Simulation summary

hybrid DFT (HSE06) predicts that C interstitial near the nitrided SiO<sub>2</sub>/4H-SiC interface on the polar (0001) and (000-1) faces (5.9 Å into the 4H-SiC from interface 1, the Si face, (0001), of 4H-SiC against nitrided SiO2, bonded to 1 C + 2 Si at charge +2, bonded to 1 C + 3 Si at charge -2) (remark: one site in one model; its rebonding leaves an atom further out short of a bond; this method missed its lab check; includes rebonding) has a vertical level above valence band of 4H-SiC (charge 0 to -1) of 3.27 eV, a relaxation energy after the vertical transition (charge 0 to -1) of 0.86 eV, a vertical level above valence band of 4H-SiC (charge -1 to 0) of 1.14 eV, a relaxation energy after the vertical transition (charge -1 to 0) of 1.28 eV and a mass-weighted displacement ΔQ between the charge states (0/-1) of 10.6 amu^½ Å.

hybrid DFT (HSE06) predicts that the Si vacancy near the interface of an Al<sub>2</sub>O<sub>3</sub> layer on 4H-SiC(0001) (in 4H-SiC, 1.4 Å from C-face Al<sub>2</sub>O<sub>3</sub>/4H-SiC(000-1) interface 2, site coordinated by 4 C) (remark: one site in one model; a metastable level; the defect moves or rebonds away from this site; includes a wider rearrangement of the stack; not converged with the cell's size; this method missed its lab check; includes rebonding) has a vertical level above valence band of 4H-SiC (charge +2 to +1) of 2.20 eV, a vertical level above valence band of 4H-SiC (charge +1 to +2) of 0.95 eV, a relaxation energy after the vertical transition (charge +1 to +2) of 2.06 eV and a mass-weighted displacement ΔQ between the charge states (+2/+1) of 12.1 amu^½ Å.